First-principles data

Compound & System & Theory & Remark & Lower estimate of log10 of the relative uptake rate, Pt(111) vs. SiO2, at T = 250 °C & Lower estimate of log10 of the relative uptake rate, Pt(111) vs. SiO2, at T = 350 °C & Upper estimate of log10 of the uptake rate on Pt(111) relative to SiO2 at 250 °C & Upper estimate of log10 of the uptake rate on Pt(111) relative to SiO2 at 350 °C \\
\hline
clean Pt(111) vs. amorphous SiO2 with 4.1 OH/nm² & initial uptake of tricarbonyl(trimethylenemethane)ruthenium after the inhibitor butanethiol (100 Pa; a full layer wherever it stays), precursor partial pressure 10 Pa & transition-state theory on rev-vdW-DF2//r2SCAN+rVV10 (no better than guessing on published processes) & this method missed its lab check on sticking probabilities; first steps on ideal surfaces, not a film's selectivity; one patch of a glass that a learned potential made; the limits are for a further step that takes 1 s or no time; the reference surface relaxed to a lower form; the slab has a lower form; this approach missed its lab check on selectivity; uptake on Pt(111) may be too low & -32.9 & -27.7 & -30.5 & -23.6 \\